First-principles data

Compound, Space group, System, Theory, Remark, Result
2H-SnS2, P-3m1, -, PET-MAD-S 1.6+D3(BJ) (machine-learned potential), -, V/N 22.9 A^3/atom
WPbCa2O6, "C2/m, No. 12", -, PBEsol, -, v_t (polycrystal) 2.316 km s⁻¹; Debye temperature derived from elastic moduli 321.2 K
tetragonal silver gallium sulfide, -, -4.5% (001) biaxial strain, PBEsol, -, lowest ω_opt(Γ) (< 0 if imaginary) 33.58 cm⁻¹
Hf4AsGeN2, "P-6m2, No. 187", -, WC, doubtful: it includes the strain energy of another functional's geometry, E_form -1.29 eV atom⁻¹
PdPtMg4Ge2, "P-6m2, No. 187", -, optB86b-vdW, doubtful: it includes the strain energy of another functional's geometry, E_form -0.51 eV atom⁻¹
PbPt2Sc, "Fm-3m, No. 225", -, r2SCAN+rVV10, -, V/N 18.6 A^3/atom
ordered SrTe0.25Se0.75, "Pmmm, No. 47", -, mTASK, doubtful, electron effective mass 0.39 m_0
GaBP2, "P-4m2, No. 115", -1.2% (110) biaxial strain, LDA, -, V/N 15.0 A^3/atom
CuBa2, "I4/mmm, No. 139", fixed Ba2Ag cell, HISS, without LO-TO splitting, highest Γ-point phonon frequency 85 cm⁻¹
AuPtBa2, "Amm2, No. 38", under an applied pressure of 6 GPa, r2SCAN, -, lattice parameter along the a axis 4.610 Å; c 11.47 Å; calculated density 9.856 g/cm^3; average nearest-neighbor distance 3.064 Å; shortest Pt nearest-neighbour distance 2.932 Å; volumetric strain -10.94 %
ordered In0.8Ga0.2P, "I-4, No. 82", "-4.5% strain along [100], no Poisson relaxation", MACE-MPA-0 (machine-learned potential), without LO-TO splitting, highest Γ-point phonon frequency 349 cm⁻¹
Co5MnAs, "P4/mmm, No. 123", -, HSE06, -, calculated energy gap 0.00 eV